Computed values

| crystal | symmetry | system | method | result |
|---|---|---|---|---|
| Zn3BeS4 | P-43m | - | HSE06 | calculated band gap 3.96 eV |
| BiPd5Mn | P4/mmm | neutral palladium monovacancy (VPd) (10-fold site), 28-atom cell, μ_i = μ_i(pure element) | r²SCAN | defect formation energy 1.16 eV |